First-principles data

[r²SCAN] orthorhombic La4Ni3O9 (space group Immm, No. 71): magnetization M = 0.0 μB per atom
[HSE06+D3] hexagonal antimony triiodide (space group P6_3/mmc, No. 194): magnetization M = 0.0 μB per atom
[GGA-PBE] orthorhombic cobalt sesquisulfide (space group Pbcn, No. 60): magnetization M = 0.0 μB per atom
[GGA-PBE] MgPd (space group P4/mmm): magnetization M = 0.0 μB per atom
[r2SCAN+rVV10] LaYOSe2 (space group P21/m): magnetization M = 0.0 μB per atom
[PBE+U] tetragonal CsFeO2 (space group I-42d, No. 122): magnetization M = 0.0 μB per atom
[r²SCAN] cubic double perovskite Ba2CaMoO6: magnetization M = 0.0 μB per atom
[r²SCAN] CaZn2In (space group Pmma): magnetization M = 0.0 μB per atom
[r2SCAN+D4] rhombohedral arsenic oxytrifluoride (space group R3m, No. 160): magnetization M = 0.0 μB per atom
[r2SCANh] rhombohedral PbMgO3 (space group R-3, No. 148): magnetization M = 0.0 μB per atom
[GGA-PBE] monoclinic K2LiBO3 (space group C2, No. 5): magnetization M = 0.0 μB per atom
[r2SCAN+rVV10] MnBeAs (space group P4/nmm): magnetization M = 1.4 μB per atom
[r2SCAN+rVV10] orthorhombic BaVN2I (space group C222_1, No. 20): magnetization M = 0.0 μB per atom
[r²SCAN] cubic LiNbIrSn (space group F-43m, No. 216): magnetization M = 0.2 μB per atom
[r²SCAN] rock-salt yttrium monophosphide: magnetization M = 0.0 μB per atom
[r2SCAN+U] SrLa3Fe4O12 (space group P21/m) (remark: the magnetic order is undecided): magnetization M = 0.0 μB per atom
[r2SCAN+U] AlCrO3 (space group R3c): magnetization M = 0.6 μB per atom
[r²SCAN] rhombohedral HfVF6 (space group R-3, No. 148): magnetization M = 0.0 μB per atom
[GGA-PBE] tetragonal Sr2Bi (space group I4/mmm, No. 139): magnetization M = 0.0 μB per atom
[r2SCAN+U] rhombohedral InCr(BO3)2 (space group R-3, No. 148) (remark: the magnetic order is undecided): magnetization M = 0.3 μB per atom
[r²SCAN] Zr6InPb (space group Fm-3m): magnetization M = 0.0 μB per atom
[r2SCAN+rVV10] Na2LaGdTe4 (space group R-3m): magnetization M = 0.0 μB per atom
[GGA-PBE] hexagonal Ta3B7 (space group P6/m, No. 175): magnetization M = 0.0 μB per atom
[r²SCAN] cubic Sr3PCl3 (space group Pm-3m, No. 221): magnetization M = 0.0 μB per atom